First-principles data

formula & space group & case & functional & remark & result \\
\hline
isolated slab with 6 metal-atom layers built from bulk P21/c HfO$_2$ in the ($\bar{1}$11) orientation & - & 2 H$_2$O per face per 44 Å² cell, with 2 Al substituting Hf and 1 O vacancy in the same cell, dopants in the first cation layer & one-shot HSE06 on r2SCAN+rVV10 orbitals and geometries & not checked against measurements; includes a lasting rearrangement of the host; sensitive to the arrangement of H; the k-mesh can miss a band edge & ionisation energy I for the face near the dopant sites 6.45 eV; ionisation energy of the far face 7.27 eV; electron affinity of the surface near the dopants 0.80 eV; χ (surface far from the dopants) 1.62 eV; calculated energy band gap (counting any surface states) 5.7 eV \\
rock-salt MgO & - & gallium–vacancy complex (Ga$_\text{Mg}$–V$_\text{Mg}$), charge +2, spin 3/2, about C2v symmetry, nucleus: Ga with 6 O at 1.97 to 2.10 Å, part of the defect, 3.58 Å from the atom with the most spin & PBEsol on HSE06 geometries & - & ⁶⁹Ga nuclear quadrupole coupling eQV_zz/h -6.25 MHz; net spin within the atom's Voronoi cell -0.001 electrons \\
4H-SiC & P6$_3$mc, hexagonal & chlorine–fluorine complex (Cl$_\text{C}$–F$_\text{i}$), C_h site, net magnetic moment 1 μB when the charge is +1 and 0 μB when it is 0 & DD-r2SCAN & - & generalised configuration coordinate offset ΔQ between the +1 and 0 charge states 0.94 amu^½ Å; largest atomic displacement between the +1 and 0 charge states 0.12 Å \\
monoclinic ZrO$_2$ & P2$_1$/c, monoclinic & silicon–yttrium complex (Si$_\text{Zr}$–Y$_\text{Zr}$), C1-symmetric defect with net charge -1 & PBEsol at r2SCAN's lattice & - & mean separation of the defect's silicon atom from 4 neighbouring oxygen atoms 1.669 Å \\
cubic SrTiO$_3$ (Pm-3m) with Ta/(Ta+Ti) = 6.25% (1.0×10²¹ cm⁻³) & - & neutral dopants on a regular lattice, r2SCAN cell of the dopant-free crystal, SOC off & HSE06 on r2SCAN geometries & not checked against measurements; forms that distort the whole host were lower & Ω$_{cell}$ × rms electron–dopant matrix element M$_{kk}$′ for k and k′ 0.80 Å⁻¹ apart at 0.09 eV from the band edge 8 eV Å³ \\
low quartz (SiO$_2$) & - & zirconium–vacancy complex (Zr$_\text{Si}$–V$_\text{O}$), net spin moment: 0 μB for charge +2, 1 μB for charge +1, metastable defect configuration for charge +2 & DD-r2SCAN & one charge is never the lowest (negative U) & transition level ε(1+/2+) measured from the VBM 4.84 eV; transition level ε(1+/2+) measured down from the CBM 5.74 eV \\
Al$_4$Sb$_3$As & P$\bar{4}$3m, cubic & iron interstitial (Fe$_\text{i}$), atomically ordered alloy & DD-RSH-CAM & a lower state may be missing; spin-orbit coupling matters here, and is left out; a less sure level; less sure for a partly filled d or f shell; this method missed its lab check & transition level ε(1+/2+) measured from the VBM 0.81 eV; transition level ε(1+/2+) measured down from the CBM 0.67 eV \\
gaseous Si(allyl)H3 & - & name: (allyl)silane & binary-encounter-Bethe (BEB) theory on G0W0 levels//ωB97X-D3(BJ) & not checked against measurements & total ionisation cross section σ$_{ion}$ for 70 eV electrons 12.5 Å²; total ionisation cross section σ$_{ion}$ for 100 eV electrons 11.9 Å²; total ionisation cross section σ$_{ion}$ for 200 eV electrons 9.16 Å²; total ionisation cross section σ$_{ion}$ for 500 eV electrons 5.23 Å²; total ionisation cross section σ$_{ion}$ for 1000 eV electrons 3.13 Å² \\
VN & P$\bar{6}$m2, hexagonal & calcium-for-vanadium substitution (Ca$_\text{V}$), chemical potentials bounded by the elemental phases or spontaneous vacancy formation, competing compounds not considered & PBEsol on r2SCAN geometries & not checked against measurements; a structure wasn't relaxed in its final electronic state & Ca impurity formation energy in the V-rich limit, referenced to bulk Ca 4.99 eV; Ca impurity formation energy in the N-rich limit, referenced to bulk Ca 2.23 eV \\
polar Pca2₁ phase of HfO$_2$ with 6.25 cat.% Sc and compensating vacancies on 1.56% of O sites & - & coherent with the (001) plane of the polar phase at +3% biaxial strain, in its own most stable orientation, one SQS supercell (Hf$_{30}$Sc$_2$O$_{63}$) & HSE06 on r2SCAN+rVV10 geometries & not checked against measurements & energy referenced to the polar Pca21 film -22.9 meV per formula unit \\
gas-phase ion-pair formation e⁻ + PdCl2(cod) → PdCl2⁻ + cod⁺ + e⁻ & - & cod: 1,5-cyclooctadiene & ωB97M-V//ωB97X-D3(BJ) & not checked against measurements & thermochemical reaction threshold ΔE(0 K) 6.96 eV \\
A-La$_2$O$_3$ & - & cobalt-for-lanthanum substitution (Co$_\text{La}$), charge +1, spin 5/2, about C3v symmetry, nucleus: La with 7 O at 2.36 to 2.67 Å, 3.99 Å from the atom with the most spin, mean of 6 alike & PBEsol on HSE06 geometries & - & net spin within the atom's Voronoi cell 0.008 electrons \\
β-Ga2O3 (C2/m) with As on 1.67% of the Ga sites (6.3×10²⁰ cm⁻³) & - & periodic array of neutral dopants, site beside 6 O, at the undoped r2SCAN lattice, site symmetry m, no spin-orbit coupling & TASK on r2SCAN geometries & not checked against measurements; another form is close in energy, and other methods may prefer it & ΔE$_{VBM}$ (doped minus undoped, host cores aligned) -0.016 eV; Bloch spectral weight of the VB edge 97 %; As character at the top of the valence band 0.0 %; change in CBM energy due to doping, with the host atom cores as reference 0.133 eV; fraction of spectral weight preserved at the conduction band edge 91 %; As character at the bottom of the conduction band 1.5 % \\
reaction H2* → 2 H* on Al-terminated Al3Ti(110) precovered with 3.6 N(CH3)2 per nm² & - & lateral cell area: 1.4 nm² & optB88-vdW//rev-vdW-DF2 & the same calculation in rev-vdW-DF2 missed its lab check on clean surfaces' barriers; DFT didn't follow the whole path & E$_a$ from the adsorbed reactant 0.54 eV; E$_{TS}$ − E(separately adsorbed products) 1.22 eV; apparent activation energy relative to the gas-phase reactant 0.44 eV \\
H adatom on Al/Co-terminated CoAl(110) with 4.4 AlCl per nm² preadsorbed & - & lateral cell area: 0.91 nm² & optB88-vdW//rev-vdW-DF2 & the same calculation in rev-vdW-DF2 missed its lab check on clean surfaces & E$_{form}$ (ref. H$_2$(g)) -0.60 eV; change in adsorption energy relative to the clean surface (positive = weaker binding) 0.08 eV \\
amorphous InGaZnO4 with 6.9 OH per nm² & - & band of the O-H stretch of weakly hydrogen-bonded OH bonded to Ga (one mode per cell) at the reacting site before the step O-H* + SiH3(NiPr2) → O-SiH3* + HNiPr2, 1.2 nm² cell & PBEsol & one small patch, and a learned potential made the glass & average bond length for the stretching mode 0.985 Å \\
wurtzite ZnO & - & lithium–lithium complex (Li$_\text{Zn}$–Li$_\text{Zn}$), lowest-energy configuration for each charge state & DD-r2SCAN & the pair may not be bound; not checked against measurements & lowest diagonal component of the elastic dipole tensor in its principal axes, for charge state -2 and a Fermi level at the valence band edge (positive if it swells the crystal) -6.3 eV; P$_2$ (principal elastic dipole components ordered P$_1$ ≤ P$_2$ ≤ P$_3$, positive = expansive), q = -2, E$_F$ = E$_{VBM}$ -6.1 eV; most positive principal value of the elastic dipole tensor for charge state -2, Fermi level pinned at the VBM (positive for an expansive defect) -5.6 eV \\
surface reaction NiCl$_2$(ads) + B(ads) → NiCl(ads) + BCl(ads) on Ni(111) & - & - & optB88-vdW//rev-vdW-DF2 & the same calculation in rev-vdW-DF2 missed its lab check; the saddle is only one stage's, and another may be higher; a lower path, on which other bonds change too, may exist; DFT didn't follow the whole path & activation barrier from reactants adsorbed at infinite separation 0.48 eV \\
the reaction Hf(NH2)CpCl* → Hf(HCl)Cp(NH)* on Hf/N-terminated HfN(100) & - & - & RPBE//rev-vdW-DF2 & the path's real top is probably higher; probably too high; only an estimate, as no saddle converged; the top lies below the separated reactants or products & E$_a$ from the adsorbed reactant 2.92 eV \\
SiF$_4$* → SiF$_3$* + F* step on a RhSi(011) surface (MnP type, b < a < c) terminated by Si and precovered with 15.2 Si atoms per nm² & - & lateral cell area: 1.58 nm² & RPBE//rev-vdW-DF2 & not checked against measurements & Δ$_r$E for separately adsorbed species -0.74 eV \\
reaction Zn(C$_2$H$_5$)$_2$* → Zn(C$_2$H$_5$)* + C$_2$H$_5$* on Ir(111) precovered with 3.1 acac per nm² & - & 1.61 nm² cell, acac: acetylacetonate & optB88-vdW//rev-vdW-DF2 & the same calculation in rev-vdW-DF2 missed its lab check on clean surfaces' barriers; it may split as it lands; the layer has a lower arrangement that the search missed; the layer rearranges into a higher form than its reference, and a lower one may exist; the search may have missed a lower arrangement of the layer; getting through the layer probably has a higher barrier & E$_a$ from the adsorbed reactant 0.63 eV \\
a-GaZnO (Ga:Zn = 1:2) & - & Zn atom (bonded to 4 O; 2.52 Å from the defect) at interstitial H (charge -1; as a hydroxyl; nearest metals Ga at 2.4 Å, Zn at 2.5 Å, Zn at 2.5 Å, Zn at 2.7 Å and Zn at 2.7 Å) & LAK on r2SCAN geometries & such values missed their lab check; a learned potential made the glass; metals trap two of the electrons, and in HSE06 such forms are almost never as stable as charge +1; includes a lasting rearrangement of the glass; the sign means little, as η is near 1 & ⁶⁷Zn quadrupole coupling C_Q (eQV_zz/h) -23.9 MHz \\
Al(CH$_3$)$_2$Cl_ad → Al(CH$_3$)Cl_ad + CH$_3$_ad on F-precovered RuAl(100) (Al-term., 13.0 F_ad/nm²) & - & lateral cell area: 1.07 nm² & rev-vdW-DF2 & the barrier may be too high, as the path starts above the reactants' lowest state; the surface itself rearranges; the layer rearranges into a higher form than its reference, and a lower one may exist & length of the breaking Al-C bond in the transition state 3.47 Å; absolute value of the transition-state imaginary frequency, frozen slab 33 1/cm; total net Bader charge of the adsorbed species in the TS geometry 0.23 e; ΔZPE‡ (forward) 0.01 eV \\
clean Si(001)-2×1 & - & band of the Sb-H stretch of SbH2 bonded to Si (the lower in wavenumber of 2 such; one mode per cell) at the reacting site after the step SbH3(g) → SbH2* + H* (at the two atoms of one dimer (bare Si and bare Si)), 2.4 nm² cell & rev-vdW-DF2 & not checked against measurements; the product may have lower forms & out-of-plane IR intensity per cell 2.2 km/mol \\
bare Re(0001) & - & ordered monolayer of the carboxylic acid C13H26O2 (R-COOH → RCOO* + ½ H2, R = dodecyl) & r2SCAN+rVV10 on rev-vdW-DF2 geometries & not checked against measurements; a small difference, which magnifies errors & reaction energy ΔE$_r$ per molecule inserted into the monolayer (from 3.81 to 4.36 molecules/nm², negative if downhill) -2.5 eV; reaction energy ΔE$_r$ per molecule inserted into the monolayer (from 4.36 to 5.08 molecules/nm², negative if downhill) -2.3 eV \\
GaAl3P4 & P-43m & Rh on Al's site, an ordered alloy & HSE06 & - & nearest-neighbour Rh–P distance, charge state -2 2.33 Å; displacement of Rh from the lattice site in charge state -2 0.16 Å \\
vitreous GeSe$_2$ & - & reaction Se-Se + H2 → Se-H + H-Se of one molecule with one Se-Se bond, typical single bond, r = 2.34 Å, attacked Se (1 Se, 1 Ge), leaving Se (1 Se, 1 Ge, 102° to the bond) & PBE0-D3(BJ) on r2SCAN+rVV10 geometries & a learned potential made the glass & calculated zone-centre energy gap of the cell prior to the molecule's arrival 2.03 eV; calculated Γ-point band gap of the supercell in the pre-reaction complex 2.03 eV; calculated supercell bandgap at the Γ point in the transition state 1.70 eV; calculated HOMO–LUMO gap of the product cell at Γ 1.96 eV \\
amorphous multicomponent oxide with In, Ga and Zn cations in a mole ratio of 3:2:1 & - & O atom (bonded to 1 In, 1 Ga and 2 Zn; 3.67 Å from the defect) at interstitial H (charge +1; as a hydroxyl; nearest metals Ga at 2.2 Å, Ga at 2.4 Å, Zn at 2.5 Å, In at 3.0 Å and In at 3.0 Å) & HSE06 on r2SCAN geometries & such values missed their lab check; a learned potential made the glass; the sign means little, as η is near 1 & ¹⁷O quadrupolar coupling constant C_Q 2.33 MHz \\
alpha-GaN & - & aluminum–beryllium complex (Al$_\text{Ga}$–Be$_\text{i}$), charge +2, atom: Be with 3 N at 1.67 to 1.68 Å, 1 Al at 2.24 Å and 5 Ga at 2.26 to 2.59 Å, part of the defect & r2SCAN & - & QTAIM atomic charge of Be in the ground state 1.68 e \\
ZnS & F-43m & in tension along [100], other stresses relaxed & r2SCAN & - & Cauchy stress at 1% tensile strain 0.62 GPa; Cauchy stress at 2.5% tensile strain 1.57 GPa; Cauchy stress at 5% tensile strain 3.32 GPa; Cauchy stress at 7.5% tensile strain 5.19 GPa; Cauchy stress at 10% tensile strain 7.20 GPa; Cauchy stress at 12.5% tensile strain 9.29 GPa \\
gas-phase dissociative ionization e⁻ + SiF(OMe)3 → Si(OMe)3 + F⁺ + 2 e⁻ & - & - & CCSD(T)//ωB97X-D3(BJ) & not checked against measurements & thermochemical reaction threshold ΔE(0 K) 24.44 eV \\
zinc-blende InP & - & phosphorus–phosphorus complex (P$_\text{In}$–P$_\text{In}$), charge +2, Cs symmetry, local vibrational mode: the 11th highest of 12 found about its light atoms, in a phonon gap & r2SCAN & the defect has a further local mode, which wasn't calculated; further local modes may be missing; may depend on the cell's size and k-points & mode kinetic-energy fraction on the defect's P with the smaller nearest P-P separation 0.24; fraction of the mode's kinetic energy on one P atom 2.28 Å from the defect P (larger fraction of 2 such atoms) 0.18; kinetic energy distribution (KED) fraction of the mode for P at 2.28 Å from the defect P (lower-share atom of 2) 0.10; modal kinetic energy fraction (one P at 2.23 Å from the defect P) 0.06; modal kinetic energy fraction (one P at 2.25 Å from the defect P) 0.03; angle of the motion from a ⟨110⟩ direction for the defect's P with the shorter distance to its nearest P 15 ° \\